Relaxed structures from a DFT study of these cases:
- a Si vacancy with added 2 H near the interface of amorphous SiO2 on amorphous InGaZnO4
- a Si vacancy near the interface of amorphous SiO2 on amorphous InGaZnO4

They can include metastable forms and reference structures, such as a clean host or a free molecule. Learned potentials proposed many of the starting structures, and made any amorphous part.

A periodic cell (Ga20H2In20O150Si34Zn20, charge +2), relaxed in r2SCAN:
246
Lattice="11 0 0 0 11 0 0 0 26.3236" pbc="T T T"
Si 9.321 10.07 0.09
O 4.758 10.252 0.099
O 7.63 9.939 0.185
O 9.759 0.528 0.506
O 6.746 1.871 0.465
O 1.573 7.452 0.524
O 4.66 3.708 0.599
Zn 0.456 5.777 0.59
Ga 6.296 0.13 0.744
Zn 8.849 2.134 0.665
O 2.178 2.489 0.761
O 2.093 10.388 0.837
In 5.418 5.765 0.892
O 9.544 6 1.012
O 10.024 9.006 1.131
O 6.633 7.454 1.161
In 8.625 7.574 1.88
Ga 0.95 8.74 1.867
Zn 3.034 3.868 1.982
In 1.901 0.996 2.214
O 9.07 3.237 2.231
O 1.09 4.738 2.213
O 6.074 10.79 2.519
O 4.338 5.414 2.68
Zn 4.638 9.385 2.687
O 2.749 8.459 2.837
Ga 10.719 3.632 2.894
O 0.005 7.498 3.082
O 6.034 2.868 3.21
O 0.749 10.248 3.164
O 3.523 10.941 3.343
O 0.477 2.034 3.361
Zn 7.88 2.506 3.516
O 3.173 2.553 3.474
Zn 3.711 6.995 3.736
O 8.19 8.565 3.673
Ga 5.585 4.544 3.802
O 7.049 5.659 3.948
Zn 0.857 5.934 3.874
Zn 7.432 10.306 3.874
In 5.043 1.228 4.012
Ga 2.273 9.824 4.145
O 8.573 0.847 4.278
O 5.163 8.247 4.277
O 10.4 4.558 4.536
In 10.669 0.63 4.681
In 10 8.199 4.77
Zn 6.866 7.44 4.88
O 2.446 6.179 4.957
Ga 2.587 2.239 5.197
O 6.198 10.922 5.3
O 1.765 0.601 5.436
In 8.437 4.973 5.399
O 4.798 4.619 5.47
O 7.324 3.187 5.628
O 2.688 9.047 5.729
O 10.552 9.868 5.779
O 8.633 6.997 5.883
O 4.291 1.916 5.951
Zn 5.049 9.35 5.97
O 0.219 7.06 6.133
O 10.117 1.903 6.34
O 1.903 3.588 6.319
Zn 10.902 3.704 6.346
Ga 3.19 5.015 6.298
In 7.917 1.253 6.38
Ga 1.934 7.55 6.504
Ga 5.669 3.547 6.759
O 6.24 7.984 6.935
O 9.467 4.812 7.335
In 2.06 10.532 7.264
O 3.062 6.433 7.461
Ga 10.012 6.683 7.516
Zn 10.048 9.867 7.643
O 4.295 10.19 7.59
O 8.176 10.561 7.556
Ga 4.556 1.013 7.692
O 6.18 1.875 7.667
O 6.605 4.963 7.692
O 4.043 3.96 7.927
Ga 7.522 8.869 7.909
O 1.608 8.678 8.208
O 2.797 1.3 8.274
Zn 10.392 1.714 8.331
Zn 5.59 6.63 8.284
O 9.226 8.174 8.334
O 0.345 0.048 8.453
O 8.539 2.264 8.525
Ga 2.427 3.087 8.452
Ga 7.992 4.085 8.616
O 0.583 3.293 8.773
O 0.368 6.205 8.794
In 2.29 6.992 9.41
Ga 6.889 1.486 9.475
O 4.371 7.656 9.474
O 6.856 9.109 9.63
O 5.107 0.734 9.749
Ga 10.772 4.72 9.671
In 4.772 9.64 9.76
O 6.673 3.335 9.944
Zn 4.888 4.176 9.882
Zn 0.96 9.69 9.938
O 8.932 4.968 9.985
O 3.17 3.116 10.253
O 6.235 6.077 10.492
O 3.463 5.647 10.658
O 2.832 10.192 10.731
O 10.337 10.376 10.772
In 3.169 1.196 10.95
In 8.447 9.524 10.875
O 7.765 0.755 10.979
O 1.368 8.073 11.091
Ga 7.906 5.955 11.237
O 0.546 5.048 11.322
Ga 4.766 6.813 11.327
O 9.791 2.639 11.402
Zn 2.372 4.307 11.54
Ga 10.556 0.975 11.705
O 8.93 7.41 11.681
In 7.764 2.87 11.805
O 1.258 1.654 11.923
O 4.719 8.595 11.976
O 5.734 2.718 12.335
In 0.121 6.971 12.353
Zn 10.689 3.874 12.63
O 7.621 4.825 12.698
In 2.648 8.989 12.702
O 7.577 9.553 12.793
O 3.636 1.32 13.041
O 4.543 5.789 13.237
O 9.899 0.147 13.286
Zn 7.9 0.343 13.38
O 2.152 6.912 13.412
Ga 5.691 9.375 13.435
Si 5.146 1.734 13.5
O 2.377 4.194 13.456
O 5.93 0.29 13.556
O 10.261 5.543 13.63
O 10.35 8.492 13.637
Zn 8.434 7.951 13.692
O 1.328 10.279 13.702
O 8.19 2.151 13.926
Si 3.027 5.634 13.948
In 1.832 1.984 13.968
In 6.032 4.454 14.014
Si 10.787 9.989 14.07
O 10.822 2.755 14.198
O 6.548 7.922 14.218
O 4.014 9.37 14.411
O 5.252 2.715 14.781
H 6.104 7.247 14.796
Si 9.386 2.596 14.952
Si 9.763 5.442 15.156
O 8.894 4.094 15.416
O 8.779 6.75 15.359
O 3.197 5.562 15.556
O 10.335 10.156 15.619
O 5.865 6.014 15.718
O 2.211 1.837 15.904
Si 4.082 9.671 16.021
O 0.013 5.462 16.145
H 8.102 6.75 16.064
O 9.598 1.63 16.219
O 5.337 10.662 16.206
O 7.858 10.758 16.422
Si 9.443 0.062 16.613
O 2.765 10.341 16.656
O 4.503 8.306 16.78
O 6.509 6.48 16.883
O 4.407 3.735 17.086
Si 3.425 5.002 17.064
Si 6.489 0.187 17.197
Si 2.471 0.888 17.154
O 6.292 1.782 17.385
O 1.971 4.685 17.703
Si 0.486 5.329 17.676
Si 5.218 7.264 17.757
O 3.764 1.377 18.018
Si 4.936 2.486 17.963
O 4.164 6.093 18.027
O 9.889 10.74 18.119
O 1.216 0.917 18.168
O 0.509 6.841 18.256
O 10.449 4.436 18.53
O 6.462 10.481 18.651
Si 10.889 0.645 19.028
O 5.929 7.949 19.039
O 10.017 1.971 19.34
O 5.33 3.015 19.441
O 2.555 7.953 19.525
Si 1.101 7.258 19.691
Si 10.278 3.476 19.825
Si 5.901 9.456 19.756
O 4.344 9.738 20.093
O 0.282 10.929 20.406
O 3.108 3.952 20.466
O 0.138 8.308 20.451
O 1.281 5.93 20.579
O 0.629 3.423 20.698
Si 4.688 3.769 20.701
O 9.07 4.027 20.771
Si 3.321 8.686 20.755
O 5.294 5.266 20.866
Si 1.743 4.488 21.115
O 6.671 9.611 21.162
Si 0.618 9.626 21.279
O 2.205 9.482 21.609
O 4.085 7.563 21.651
O 4.94 2.934 22.058
Si 5.032 6.32 22.063
Si 8.799 3.881 22.358
O 6.492 6.872 22.438
O 7.519 2.95 22.622
O 1.894 4.64 22.712
O 10.862 9.72 22.684
Si 6.748 10.254 22.679
O 6.064 0.722 22.77
O 8.928 7.95 22.869
O 8.339 10.51 22.936
Si 6.081 2.31 23.011
O 10.151 3.344 23.059
O 8.528 5.326 23.116
O 4.358 5.506 23.319
Si 7.856 6.821 23.26
Si 9.446 9.422 23.36
O 6.12 9.29 23.797
Si 2.909 5.013 23.898
O 5.728 2.699 24.554
Si 10.585 3.379 24.623
O 2.355 6.314 24.71
O 2.977 3.669 24.82
O 0.756 2.297 24.865
O 7.581 6.903 24.868
O 9.682 9.484 24.952
O 2.842 9.056 25.087
O 3.011 0.888 25.174
O 10.918 4.88 25.201
O 9.159 3.119 25.393
Si 2.267 2.337 25.462
In 8.716 5.226 25.638
In 6.184 8.429 25.626
Si 2.761 7.535 25.697
Si 3.156 10.433 25.922
Si 5.944 3.146 26.093
O 6.86 4.506 26.241
O 4.319 7.237 26.161

A periodic cell (Ga20H2In20O150Si34Zn20, charge +2), relaxed in r2SCAN:
246
Lattice="11 0 0 0 11 0 0 0 26.3236" pbc="T T T"
Si 9.332 10.123 0.096
O 4.771 10.303 0.075
O 7.641 9.986 0.179
O 6.743 1.915 0.431
O 9.764 0.58 0.522
O 1.577 7.493 0.518
Zn 8.856 2.189 0.628
O 4.67 3.767 0.58
Zn 0.467 5.807 0.569
Ga 6.302 0.175 0.741
O 2.193 2.524 0.745
O 2.119 10.428 0.843
In 5.415 5.817 0.9
O 9.556 6.053 0.975
O 10.032 9.052 1.134
O 6.609 7.521 1.158
In 8.615 7.611 1.831
Ga 0.954 8.758 1.87
Zn 3.046 3.891 1.979
In 1.948 1.028 2.212
O 9.082 3.297 2.192
O 1.106 4.765 2.186
O 6.09 10.797 2.514
O 4.344 5.431 2.689
Zn 4.682 9.377 2.716
O 2.796 8.467 2.832
Ga 10.74 3.647 2.858
O 0.03 7.526 3.086
O 6.017 2.858 3.187
O 0.764 10.242 3.184
O 0.48 2.037 3.314
O 3.557 10.944 3.367
O 3.166 2.55 3.467
Zn 7.883 2.567 3.47
O 8.181 8.557 3.63
Ga 5.591 4.536 3.792
Zn 3.72 7.002 3.763
Zn 7.505 10.328 3.823
O 7.059 5.641 3.926
Zn 0.87 5.95 3.853
In 5.089 1.211 4.044
Ga 2.306 9.822 4.139
O 8.582 0.909 4.199
O 5.184 8.241 4.335
O 10.436 4.57 4.503
In 10.671 0.636 4.632
In 9.983 8.231 4.748
Zn 6.899 7.423 4.849
O 2.451 6.16 4.965
Ga 2.589 2.197 5.191
O 6.307 10.902 5.306
O 1.726 0.572 5.449
In 8.468 4.955 5.379
O 4.818 4.576 5.47
O 7.364 3.18 5.575
O 2.61 9.039 5.731
O 8.633 6.975 5.845
O 10.09 9.986 5.766
O 4.266 1.827 5.947
Zn 5.173 9.335 6.014
O 0.206 7.148 6.113
In 7.97 1.222 6.323
O 10.162 1.902 6.295
O 1.936 3.562 6.313
Zn 10.939 3.708 6.297
Ga 3.217 4.987 6.302
Ga 1.942 7.513 6.492
Ga 5.723 3.534 6.753
O 6.287 7.989 7.069
O 9.536 4.806 7.302
In 2.109 10.515 7.285
O 3.061 6.408 7.459
Ga 9.989 6.703 7.467
O 6.224 1.871 7.572
O 4.307 10.15 7.56
Ga 4.617 0.972 7.717
O 6.66 4.91 7.712
Zn 9.945 9.95 7.684
O 4.097 3.936 7.933
O 7.952 10.709 7.906
Ga 7.507 8.876 8.114
O 1.64 8.674 8.234
O 2.842 1.267 8.334
Zn 10.5 1.731 8.291
O 9.239 8.215 8.283
O 0.353 0.013 8.44
O 8.64 2.218 8.435
Zn 5.658 6.562 8.355
Ga 2.504 3.075 8.465
Ga 8.004 3.973 8.637
O 0.664 3.291 8.773
O 0.357 6.249 8.752
Ga 7.113 1.19 9.268
In 2.292 6.989 9.401
O 4.41 7.594 9.531
O 5.218 0.63 9.637
Ga 10.774 4.736 9.558
In 4.811 9.579 9.773
O 6.782 3.09 9.91
Zn 5.042 3.977 9.919
O 8.945 4.945 9.918
O 6.871 8.909 9.854
Zn 0.851 9.588 9.897
O 3.269 3.067 10.281
O 6.154 5.824 10.506
O 3.306 5.664 10.672
O 2.888 10.093 10.731
O 10.274 10.246 10.799
O 7.741 0.516 10.927
In 3.112 1.115 10.892
O 1.304 8.046 11.08
Ga 7.875 5.763 11.239
In 8.364 9.427 11.225
O 0.47 4.938 11.27
Ga 4.719 6.694 11.339
O 9.726 2.437 11.362
Zn 2.303 4.244 11.473
Ga 10.54 0.818 11.777
In 7.695 2.497 11.808
O 8.838 7.257 11.768
O 1.232 1.569 11.87
O 4.722 8.428 12.16
O 5.647 2.505 12.291
In 0.145 6.854 12.341
Zn 10.492 3.786 12.512
O 7.666 4.523 12.598
In 2.609 8.969 12.678
O 3.544 1.108 13.014
O 4.59 5.674 13.1
O 2.188 6.863 13.329
O 7.46 9.193 13.251
O 9.755 10.927 13.294
O 2.414 4.154 13.4
Si 5.048 1.529 13.474
O 5.892 0.129 13.553
O 10.345 5.391 13.611
Ga 5.591 9.235 13.648
O 10.415 8.338 13.659
O 1.258 10.232 13.69
In 5.977 4.163 13.83
Si 3.084 5.596 13.835
Zn 8.527 7.704 13.824
In 1.845 2.034 13.927
Zn 7.826 0.092 13.99
O 8.13 2.025 14.015
O 10.761 2.576 14.001
Si 10.747 9.859 14.089
O 3.873 9.408 14.494
O 5.082 2.519 14.734
Si 9.412 2.507 14.915
Si 9.786 5.408 15.145
O 5.812 7.819 15.171
O 8.629 6.525 15.259
O 3.382 5.641 15.419
H 5.865 6.136 15.388
O 9.077 3.985 15.47
O 6.437 5.348 15.499
H 7.376 5.776 15.476
O 10.238 9.999 15.639
O 2.03 2.297 15.91
O 0.045 5.618 16.124
Si 3.841 9.91 16.056
O 9.725 1.532 16.159
O 5.25 10.696 16.25
O 2.558 10.799 16.383
O 7.807 10.851 16.356
O 6.295 8.067 16.457
Si 9.44 0.012 16.612
O 4.439 3.858 17.036
Si 3.559 5.181 16.957
Si 2.334 1.264 17.089
O 3.871 8.693 17.12
Si 6.429 0.283 17.18
O 6.244 1.876 17.321
Si 0.553 5.492 17.64
O 2.112 5.023 17.656
O 4.508 6.275 17.708
Si 5.066 7.758 17.654
Si 4.92 2.617 17.922
O 3.677 1.577 17.959
O 1.114 1.159 18.134
O 9.857 10.786 18.139
O 0.489 6.975 18.291
O 10.603 4.486 18.483
O 6.443 10.677 18.677
Si 10.832 0.764 19.017
O 5.835 8.195 19.003
O 9.937 2.069 19.353
O 5.329 3.121 19.406
O 2.579 8 19.604
Si 1.097 7.342 19.732
Si 10.313 3.574 19.79
Si 5.864 9.655 19.785
O 4.31 9.908 20.169
O 0.306 0.028 20.36
O 3.108 4.047 20.424
O 0.145 8.404 20.485
O 1.237 5.988 20.593
O 0.651 3.455 20.683
Si 4.689 3.88 20.667
O 9.13 4.189 20.735
O 5.261 5.391 20.838
Si 3.322 8.8 20.809
Si 1.742 4.548 21.101
O 6.674 9.757 21.17
Si 0.611 9.745 21.278
O 2.188 9.591 21.643
O 4.111 7.699 21.709
O 4.957 3.046 22.024
Si 5.035 6.419 22.065
Si 8.831 3.991 22.314
O 6.51 6.944 22.429
O 7.536 3.065 22.547
O 1.917 4.685 22.696
O 10.832 9.874 22.666
Si 6.737 10.367 22.703
O 6.066 0.84 22.782
O 8.929 8.055 22.866
Si 6.105 2.434 22.978
O 10.165 3.42 23.024
O 8.321 10.613 22.989
O 8.562 5.421 23.108
O 4.366 5.585 23.313
Si 7.873 6.91 23.253
Si 9.443 9.525 23.369
O 6.095 9.383 23.793
Si 2.923 5.064 23.887
O 5.773 2.839 24.521
Si 10.592 3.429 24.591
O 2.353 6.358 24.704
O 0.763 2.348 24.841
O 2.99 3.714 24.803
O 7.587 6.976 24.861
O 9.711 9.551 24.956
O 2.842 9.101 25.082
O 3.011 0.929 25.159
O 10.925 4.924 25.181
O 9.158 3.163 25.347
Si 2.273 2.383 25.445
In 8.723 5.274 25.604
In 6.17 8.491 25.612
Si 2.762 7.579 25.689
Si 3.167 10.479 25.914
Si 5.962 3.216 26.082
O 4.319 7.279 26.149
O 6.888 4.565 26.277

A periodic cell (Ga20H2In20O150Si34Zn20, charge +2), relaxed in r2SCAN:
246
Lattice="11 0 0 0 11 0 0 0 26.3236" pbc="T T T"
Si 9.324 10.123 0.078
O 4.756 10.327 0.061
O 7.63 10.013 0.172
O 9.784 0.589 0.42
O 6.734 1.936 0.441
Zn 0.472 5.833 0.539
O 1.567 7.523 0.51
Zn 8.855 2.18 0.591
O 4.643 3.791 0.584
Ga 6.285 0.195 0.726
O 2.16 2.558 0.722
O 2.103 10.463 0.826
In 5.412 5.843 0.905
O 9.573 6.072 0.983
O 6.663 7.506 1.13
O 10.02 9.082 1.144
In 8.65 7.617 1.884
Ga 0.922 8.793 1.868
Zn 3.026 3.929 1.96
O 9.08 3.309 2.136
In 1.91 1.067 2.185
O 1.098 4.807 2.172
O 6.047 10.848 2.497
O 4.317 5.483 2.675
Zn 4.614 9.45 2.679
Ga 10.714 3.694 2.827
O 2.713 8.521 2.827
O 10.963 7.572 3.09
O 6.003 2.931 3.167
O 0.717 10.303 3.168
O 0.489 2.107 3.332
O 3.169 2.586 3.43
Zn 7.864 2.605 3.411
O 3.513 10.997 3.352
O 8.159 8.611 3.646
Zn 3.681 7.059 3.727
Ga 5.578 4.604 3.78
Zn 0.833 5.999 3.83
Zn 7.457 10.381 3.805
O 7.035 5.729 3.896
In 5.043 1.291 4.013
Ga 2.255 9.892 4.137
O 8.55 0.954 4.165
O 5.13 8.314 4.263
O 10.359 4.655 4.442
In 10.625 0.683 4.608
Zn 6.856 7.509 4.822
In 9.96 8.283 4.782
O 2.409 6.235 4.944
Ga 2.515 2.245 5.133
O 6.254 10.996 5.28
O 1.69 0.606 5.434
O 4.803 4.683 5.45
In 8.414 5.024 5.359
O 7.314 3.254 5.568
O 2.617 9.11 5.721
O 10.083 10.04 5.787
O 4.194 1.891 5.929
O 8.621 7.025 5.872
Zn 5.095 9.458 5.924
O 1.815 3.637 6.149
O 0.208 7.201 6.145
O 10.12 1.967 6.239
Zn 10.863 3.765 6.204
Ga 3.136 4.986 6.236
In 7.937 1.293 6.291
Ga 1.957 7.579 6.475
Ga 5.667 3.6 6.745
O 6.228 8.072 6.904
O 9.492 4.85 7.302
In 2.058 10.585 7.28
O 3.148 6.468 7.4
Ga 9.969 6.743 7.471
O 4.261 10.246 7.536
O 6.182 1.947 7.569
Ga 4.571 1.071 7.687
O 6.587 4.977 7.705
Zn 9.901 10.016 7.712
O 3.959 4.001 7.789
Zn 5.321 6.568 7.871
O 7.891 10.731 7.876
Ga 7.449 8.87 8.028
Zn 10.513 1.814 8.216
O 1.671 8.697 8.219
O 9.19 8.254 8.289
O 0.332 0.074 8.428
O 2.823 1.348 8.418
O 8.623 2.264 8.382
Ga 2.526 3.171 8.563
Ga 7.992 4.042 8.585
O 0.692 3.34 8.823
O 0.349 6.27 8.772
Ga 7.122 1.226 9.23
O 4.45 7.631 9.335
In 2.267 7.019 9.384
O 5.202 0.707 9.641
Ga 10.783 4.761 9.616
In 4.777 9.655 9.65
O 6.816 8.911 9.783
O 6.858 3.119 9.919
O 8.943 4.963 9.932
Zn 0.927 9.647 9.907
O 3.33 3.194 10.365
Zn 5.187 3.87 10.448
O 2.886 10.13 10.691
In 3.12 1.162 10.811
O 6.145 5.694 10.812
O 3.294 5.879 10.833
O 10.29 10.202 10.791
O 7.793 0.555 10.88
Ga 4.814 6.889 11.028
O 1.361 8.068 11.13
In 8.366 9.463 11.056
O 0.519 4.995 11.315
Ga 7.932 5.763 11.294
O 9.804 2.503 11.38
Zn 2.388 4.372 11.6
Ga 10.5 0.82 11.65
O 8.872 7.288 11.736
O 1.231 1.468 11.835
In 7.79 2.509 11.763
O 4.733 8.53 11.943
O 5.689 2.685 12.267
In 0.196 6.889 12.363
Zn 10.628 3.799 12.579
O 7.806 4.534 12.698
In 2.659 8.94 12.654
O 3.595 1.241 12.941
O 7.554 9.339 13.141
O 9.89 0.035 13.318
O 5.928 0.231 13.393
Si 5.089 1.632 13.414
O 4.569 5.57 13.437
Ga 5.675 9.321 13.363
O 2.376 4.207 13.515
O 2.194 6.914 13.504
O 10.275 5.499 13.647
Zn 8.553 7.739 13.681
O 10.447 8.396 13.669
O 1.366 10.256 13.758
Zn 7.889 0.147 13.889
In 1.729 1.613 13.9
In 6.201 4.153 13.922
O 6.347 7.335 13.925
O 8.179 2.053 14.011
O 10.842 2.679 14.145
Si 2.973 5.605 14.082
Si 10.811 9.908 14.092
O 4.105 9.265 14.418
O 5.682 6.415 14.557
O 5.258 2.547 14.739
Si 9.436 2.536 14.946
Si 9.78 5.399 15.168
O 8.687 6.645 15.341
O 8.961 4.028 15.457
O 3.224 5.662 15.67
O 10.358 10.07 15.652
O 2.217 1.67 15.825
H 7.99 6.67 16.042
Si 4.209 9.607 16.025
O 5.405 10.692 16.127
O 9.716 1.585 16.217
O 0.025 5.529 16.156
O 7.895 10.809 16.355
Si 9.504 0.033 16.626
O 2.886 10.237 16.686
O 4.769 8.295 16.778
Si 2.517 0.794 17.116
O 4.428 3.78 17.081
Si 6.512 0.22 17.17
Si 3.458 5.065 17.157
O 6.717 6.557 17.224
O 6.311 1.812 17.374
Si 0.506 5.412 17.689
O 1.987 4.75 17.76
Si 4.94 2.508 17.946
H 7.149 5.991 17.876
Si 5.359 7.28 17.874
O 3.784 1.384 17.961
O 1.263 0.793 18.133
O 4.234 6.145 18.093
O 0.538 6.934 18.239
O 9.881 10.739 18.151
O 10.44 4.532 18.521
O 6.47 10.486 18.605
Si 10.928 0.652 19.016
O 10.115 2.028 19.245
O 5.865 8.021 19.224
O 5.321 3.041 19.426
O 2.57 8.091 19.5
Si 1.135 7.358 19.674
Si 10.3 3.526 19.788
Si 5.894 9.564 19.808
O 4.345 9.889 20.154
O 0.282 10.996 20.43
O 3.116 3.998 20.451
O 1.342 6.016 20.533
O 0.152 8.376 20.45
O 0.638 3.516 20.674
Si 4.692 3.812 20.692
O 9.053 4.019 20.708
O 5.303 5.311 20.839
Si 3.331 8.787 20.759
Si 1.761 4.571 21.095
O 6.704 9.775 21.175
Si 0.62 9.687 21.302
O 4.077 7.626 21.618
O 2.205 9.547 21.632
O 4.942 2.979 22.046
Si 5.032 6.386 22.028
Si 8.797 3.935 22.308
O 6.489 6.951 22.384
O 7.515 3.012 22.592
O 1.896 4.734 22.688
O 10.858 9.776 22.699
Si 6.763 10.346 22.72
O 6.064 0.8 22.849
O 8.91 8.024 22.827
Si 6.084 2.394 23.026
O 10.156 3.414 23.003
O 8.532 5.399 23.008
O 8.352 10.593 22.992
Si 7.854 6.876 23.21
O 4.36 5.573 23.284
Si 9.442 9.47 23.373
O 6.128 9.335 23.786
Si 2.914 5.085 23.881
O 5.732 2.834 24.548
Si 10.574 3.455 24.574
O 2.371 6.382 24.705
O 0.745 2.372 24.818
O 2.974 3.73 24.782
O 7.575 6.929 24.817
O 9.674 9.464 24.963
O 2.995 0.954 25.14
O 2.833 9.125 25.071
O 10.911 4.952 25.155
O 9.136 3.196 25.322
Si 2.251 2.404 25.427
In 8.71 5.287 25.641
In 6.205 8.483 25.619
Si 2.763 7.609 25.693
Si 3.154 10.505 25.901
Si 5.939 3.231 26.103
O 4.319 7.317 26.165
O 6.866 4.577 26.284

A periodic cell (Ga20H2In20O150Si34Zn20, charge +3, net moment 1 μB), relaxed in r2SCAN:
246
Lattice="11 0 0 0 11 0 0 0 26.3236" pbc="T T T"
O 6.878 4.57 0.011
Si 9.328 10.122 0.088
O 4.728 10.306 0.11
O 7.633 10.006 0.18
O 9.79 0.575 0.488
O 6.733 1.924 0.453
Zn 8.86 2.17 0.543
Zn 0.461 5.817 0.538
O 1.552 7.501 0.51
O 4.644 3.775 0.594
Ga 6.276 0.182 0.726
O 2.135 2.544 0.74
O 2.064 10.437 0.845
In 5.399 5.835 0.91
O 9.561 6.058 0.989
O 6.626 7.518 1.145
O 10.014 9.062 1.145
Ga 0.897 8.778 1.842
In 8.621 7.607 1.859
Zn 3.021 3.907 1.958
O 9.095 3.297 2.105
In 1.873 1.05 2.199
O 1.089 4.791 2.184
O 6.028 10.851 2.505
O 4.301 5.459 2.682
Zn 4.604 9.433 2.658
Ga 10.711 3.68 2.83
O 2.709 8.487 2.81
O 10.964 7.566 3.099
O 5.997 2.902 3.207
O 0.686 10.282 3.197
Zn 7.85 2.564 3.308
O 0.467 2.096 3.387
O 3.145 2.566 3.446
O 3.474 10.97 3.366
O 8.141 8.604 3.628
Zn 3.674 7.034 3.729
Ga 5.554 4.58 3.789
Zn 0.83 5.993 3.821
Zn 7.443 10.369 3.788
O 7.01 5.708 3.884
In 5 1.266 4.015
Ga 2.238 9.822 4.108
O 8.53 0.972 4.177
O 5.115 8.3 4.271
O 10.355 4.622 4.459
In 10.594 0.659 4.629
Zn 6.842 7.495 4.813
In 9.935 8.289 4.766
O 2.393 6.226 4.959
Ga 2.478 2.234 5.149
In 8.405 5.006 5.312
O 6.236 10.964 5.279
O 1.594 0.637 5.497
O 4.781 4.639 5.458
O 7.287 3.26 5.656
O 2.578 9.11 5.722
O 8.595 7.013 5.846
O 9.947 10.056 5.792
O 4.149 1.829 5.934
Zn 5.07 9.412 5.942
O 0.182 7.232 6.14
O 1.804 3.633 6.185
Zn 10.859 3.785 6.244
In 7.818 1.238 6.255
Ga 3.134 4.987 6.253
O 10.031 1.985 6.367
Ga 1.94 7.566 6.479
Ga 5.663 3.597 6.776
O 6.197 8.054 6.959
O 9.463 4.869 7.28
In 2.037 10.563 7.29
O 3.148 6.474 7.408
Ga 9.94 6.76 7.455
O 6.146 1.902 7.593
O 4.237 10.193 7.556
Ga 4.527 1.022 7.677
Zn 9.868 10.017 7.722
O 3.966 3.984 7.808
O 6.537 4.973 7.777
O 7.838 10.76 7.917
Zn 5.302 6.571 7.989
Ga 7.416 8.868 8.065
O 1.65 8.688 8.227
Zn 10.59 1.799 8.319
O 8.708 2.329 8.309
O 9.161 8.262 8.283
O 0.307 0.042 8.449
O 2.788 1.323 8.413
Ga 8.018 4.102 8.529
Ga 2.53 3.152 8.568
O 0.324 6.278 8.746
O 0.695 3.361 8.841
Ga 7.004 1.08 9.257
In 2.25 7.014 9.383
O 4.429 7.534 9.488
Ga 10.775 4.793 9.623
O 5.142 0.635 9.655
In 4.74 9.559 9.695
O 6.975 2.992 9.846
O 6.804 8.918 9.813
O 8.928 5.002 9.9
Zn 0.883 9.605 9.931
O 3.354 3.136 10.345
Zn 5.235 3.78 10.301
O 2.869 10.095 10.716
In 3.099 1.121 10.828
O 6.082 5.59 10.799
O 3.135 5.786 10.789
O 10.271 10.203 10.823
O 7.729 0.469 10.888
O 1.342 8.048 11.144
In 8.351 9.419 11.131
O 9.779 2.434 11.337
O 0.446 4.958 11.344
Ga 7.882 5.745 11.259
Ga 4.67 6.69 11.255
Zn 2.305 4.254 11.565
Ga 10.545 0.798 11.727
In 7.786 2.387 11.8
O 8.718 7.303 11.784
O 1.244 1.531 11.863
O 4.72 8.47 12.03
O 5.66 2.65 12.125
In 0.296 6.833 12.433
Zn 10.408 3.829 12.553
O 7.819 4.459 12.62
In 2.638 8.948 12.675
O 3.592 1.223 12.95
O 4.506 5.649 13.124
Ga 5.602 9.475 13.337
O 9.853 10.987 13.337
O 5.976 0.303 13.353
Si 5.084 1.671 13.357
O 7.448 9.233 13.355
O 2.358 4.145 13.509
O 2.198 6.873 13.513
In 6.004 4.276 13.607
O 10.186 5.543 13.652
Zn 8.656 7.739 13.745
O 10.486 8.39 13.652
O 1.376 10.251 13.732
In 1.799 1.942 13.91
O 8.182 2.014 14.029
Si 3.066 5.561 13.966
Zn 7.894 0.087 14.076
O 10.791 2.726 14.104
Si 10.845 9.907 14.098
O 6.635 6.511 14.373
O 4.113 9.329 14.46
O 5.243 2.668 14.611
O 5.795 7.274 14.793
Si 9.416 2.557 14.958
Si 9.824 5.404 15.214
O 8.974 4.053 15.487
O 3.466 5.597 15.537
O 8.856 6.739 15.487
O 10.392 10.058 15.66
O 2.238 1.79 15.84
O 0.137 5.476 16.111
Si 4.219 9.698 16.065
O 5.451 10.75 16.119
O 9.753 1.592 16.207
H 8.162 6.771 16.187
O 7.939 10.811 16.354
Si 9.559 0.043 16.631
O 2.895 10.348 16.687
O 4.752 8.406 16.872
Si 2.539 0.905 17.127
O 4.575 3.803 17.07
Si 3.584 5.066 17.073
Si 6.558 0.23 17.192
O 6.771 6.687 17.271
O 6.384 1.82 17.402
O 2.106 4.743 17.649
Si 0.621 5.392 17.649
H 7.184 6.11 17.927
Si 5.377 7.347 17.913
O 3.829 1.452 17.965
Si 5.022 2.538 17.968
O 4.283 6.174 18.034
O 1.284 0.899 18.142
O 0.649 6.915 18.198
O 9.931 10.759 18.153
O 10.555 4.521 18.494
O 6.492 10.474 18.61
Si 10.957 0.693 19.026
O 10.107 2.045 19.268
O 5.856 8.039 19.295
O 5.388 3.065 19.451
O 2.633 8.093 19.515
Si 1.196 7.354 19.653
Si 10.342 3.548 19.781
Si 5.909 9.59 19.846
O 4.366 9.926 20.203
O 0.321 0.007 20.421
O 3.144 3.991 20.427
O 0.195 8.377 20.405
O 1.381 6.011 20.518
O 0.671 3.508 20.677
Si 4.718 3.831 20.7
O 9.101 4.087 20.69
Si 3.357 8.805 20.788
O 5.301 5.341 20.856
Si 1.797 4.565 21.085
O 6.736 9.809 21.2
Si 0.636 9.685 21.281
O 2.211 9.549 21.644
O 4.088 7.65 21.669
O 4.952 3.007 22.062
Si 5.038 6.402 22.057
Si 8.82 3.966 22.285
O 6.497 6.966 22.411
O 7.534 3.043 22.552
O 1.934 4.721 22.678
O 10.856 9.772 22.669
Si 6.777 10.376 22.747
O 6.084 0.831 22.867
O 8.911 8.042 22.855
Si 6.111 2.426 23.022
O 10.173 3.428 22.984
O 8.55 5.414 23.022
O 8.363 10.617 23.032
Si 7.864 6.887 23.227
O 4.378 5.579 23.317
Si 9.457 9.488 23.381
O 6.122 9.37 23.809
Si 2.929 5.072 23.888
O 5.777 2.869 24.55
Si 10.573 3.449 24.557
O 2.361 6.361 24.711
O 0.736 2.361 24.823
O 2.971 3.717 24.798
O 7.578 6.93 24.837
O 9.712 9.497 24.97
O 2.818 9.112 25.088
O 2.983 0.939 25.173
O 10.902 4.937 25.164
O 9.123 3.183 25.285
Si 2.24 2.393 25.439
In 8.708 5.274 25.633
In 6.189 8.472 25.614
Si 2.75 7.59 25.693
Si 3.13 10.487 25.924
Si 5.949 3.23 26.114
O 4.307 7.302 26.168
